Task: estimate the r2SCAN+rVV10 on r2SCAN geometries result for a single Co interstitial in amorphous SiOₓ, x = 1.75 (electron chemical potential at midgap) (remark: not checked against measurements; the glass is a bond-switching model).
Answer: ground-state charge state 0.00 e

Task: estimate the DFT (PBEsol) result for substitutional Zr on the W site at the 1/2⟨111⟩ 71° mixed dislocation in W (tungsten) [Im-3m, #229] (dislocation with b = 1/2⟨111⟩ lying along ⟨111⟩ in the (110) slip plane, defect–image distance 8.2 Å along the line) (remark: the same calculation in r2SCAN missed its lab check).
Answer: dislocation binding energy Eb (Eb > 0 means attraction) 0.86 eV

Task: estimate the DFT (PBEsol) result for vanadium on the In site in ZnInGaO4 (indium gallium zinc oxide) [R3m, #160] (modeled as ordered, net defect charge +1 e, total spin 1/2) (remark: sensitive to a small gap between the defect's levels).
Answer: radial force constant of the shortest V–O pair 7.0 eV/Å², radial force constant kr between V and each of the 2nd to 3rd closest neighbouring O atoms 2.6 eV/Å², spring constant along the line from vanadium to the 4th closest oxygen atom 0.1 eV/Å², spring constant along the line from vanadium to the 5th closest oxygen atom 1.4 eV/Å² and spring constant along the line from vanadium to the 6th closest oxygen atom 0.9 eV/Å²

Q: What does DFT (r2SCAN) give for near-interface V_Si in a SiO2/Si0.75Ge0.25(110) stack (Si0.75Ge0.25 strained to Si) (2.6 Å deep in Si0.75Ge0.25 from interface 2, site coordinated by 2 Ge and 2 Si) (remark: one site in one model; one charge is only metastable; the same calculation in HSE06 missed its lab check)?
A: The E(-1/-2) − EV, with EV of Si0.75Ge0.25 is 0.66 eV.

Task: estimate the DFT (r2SCAN) result for a germanium monovacancy near the interface of Al2O3 with the (001) face of germanium (7.6 Å inside the Ge from Ge/Al2O3 interface 1 (top (001) face of Ge), site with 4 bonds to Ge) (remark: one site in one model; one charge is only metastable; includes a wider rearrangement of the stack; a nearby site is lower; a lower state of another sort isn't counted; not converged with the cell's size; the same calculation in HSE06 missed its lab check).
Answer: Fermi energy relative to the Ge VBM at which charge states -3 and -4 are equally stable 0.72 eV

Task: estimate the harmonic transition-state theory on r2SCAN+rVV10//rev-vdW-DF2 result for the reaction Al(C2H5)(hfac)* → Al(hfac)* + C2H5* on Al/Cu-terminated θ-CuAl2(101) (hfac: hexafluoroacetylacetonate) (remark: the same calculation in rev-vdW-DF2 missed its lab check on barriers).
Answer: log10 kf(200 °C) in s⁻¹ 5.5, log10 kf(300 °C) in s⁻¹ 6.7, log10 kf(400 °C) in s⁻¹ 7.6 and 300 °C reverse rate constant per site at unit coverages, log10(k/s⁻¹) 9.7

Q: What does LAK on r2SCAN geometries give for an O atom (bonded to 1 In and 3 Zn at 1.90 to 2.16 Å) in amorphous InZnO_x (In/Zn = 1/3) (undefected host, quenched structure no. 7) (remark: such values missed their lab check; a learned potential made the glass)?
A: The ¹⁷O QCC (C_Q) is 3.32 MHz.

Q: What does r2SCAN on r2SCAN+rVV10 geometries give for a C atom (bonded to 3 H and Al, and to Al of the surface; one of 2 alike) of intact adsorbed AlMe3 on AlN(0001) with a 3:4 ratio of adsorbed F to top-layer Al (adsorbed at a surface density of 1.00 × 10¹⁴ per cm²) (remark: the slab has an unscreened polarization field; a bond of the surface opens)?
A: The Bader charge on C in the ground state is -1.17 e, the Bader atomic charge q(C) in the core-hole final state, hole charge counted is -1.60 e and the number of electrons gained by the adsorbate on core-hole formation from Bader analysis, which overestimates the charge transfer is 0.18.

Task: estimate the BEEF-vdW on rescaled rev-vdW-DF2 geometries result for atomic N adsorbed as a layer on the Al-terminated (100) face of NiAl (4.5 nitrogen atoms per square nanometer) (remark: the same calculation in rev-vdW-DF2 missed its lab check on pure metals; the clean slab may be magnetic).
Answer: mean E_ads per N from NH3(g) with release of 3/2 H2(g), negative for exothermic adsorption -0.37 eV

Q: What does optB86b-vdW on r2SCAN geometries give for Sb_i in TaB2 (tantalum diboride) [P6/mmm, #191] (remark: not checked against measurements)?
A: The dissolution energy of Sb, referenced to bulk Sb is 13.94 eV.

Task: estimate the ωB97M-V/C-PCM//B3LYP-D4 result for the Si-O bond-breaking step in wet etching of Sn silicate by aqueous OH⁻ (cluster model Si(OH)3-OSn(OH)3) (with 3 extra explicit water molecules and 1 M etchant, via an associative route) (remark: this method missed its lab check; the metal has fewer neighbors than in many solids, so may react far more easily than its film; the metal may hold too few waters; forms with a further bridge, which can be much lower, were left out).
Answer: Gibbs free energy of activation ΔG‡ at 25 °C for the greatest climb from the reactants or any previously reached minimum 72.4 kJ/mol and log₁₀(k_TST/s⁻¹) per bond (25 °C, [etchant] = 1 M) 0.1

Task: estimate the PW6B95-D3(BJ)//ωB97X-D3(BJ) result for the gas-phase protolysis AlF3 + HBr → AlBrF2 + HF (remark: the same calculation in ωB97M-V missed its lab check on activation energies; the saddle lies below the separated products).
Answer: singlet TS enthalpy relative to isolated reactants (T = 298 K) -21.8 kJ/mol

Q: What does rev-vdW-DF2//r2SCAN+rVV10 give for the reaction OH* + H2S → SH* + H2O (surface group's replacement) on hydroxylated hexagonal La2O3(0001), with 10.0 OH per nm² (1.20 nm² cell) (remark: not checked against measurements; the product isn't quite the equation's)?
A: The reaction energy with both reactants and products at infinite separation is -0.23 eV, the energy of reaction from isolated reactants to adsorbed products, before any product desorbs is -0.59 eV and the product desorption energy is 0.36 eV.

Task: estimate the r2SCAN on HSE06 geometries result for Au_Mg in B1 magnesia (charge +1, spin 1, about Oh symmetry, nucleus: Au with 6 O at 2.17 Å, part of the defect and with the most spin).
Answer: integrated spin magnetization in the atom's Voronoi volume 0.889 electrons

Task: estimate the HSE06 ΔSCF result for an O atom (bonded to 1 Si at 1.69 Å, 1 Ga at 1.87 Å and 1 In at 2.33 Å; 3.0 Å from the defect's centre; 0.1 Å into the amorphous InGaZnO4 from the interface) at an O vacancy with added S (charge 0; 1.5 Å into the amorphous InGaZnO4 from the interface) in a stack of amorphous SiO2 film on amorphous InGaZnO4 (remark: atoms' shifts narrowly missed their lab check; one small model of the interface).
Answer: ΔBE (O 1s, same atom, with defect minus without) -0.25 eV

Task: estimate the PW6B95-D3(BJ)//ωB97X-D3(BJ) result for the protonolysis reaction SiH2IOCH3(g) + CH3OH(g) → SiH2(OCH3)2(g) + HI(g) (remark: the same calculation in ωB97M-V missed its lab check on activation energies).
Answer: singlet TS enthalpy relative to isolated reactants (T = 298 K) 35.1 kJ/mol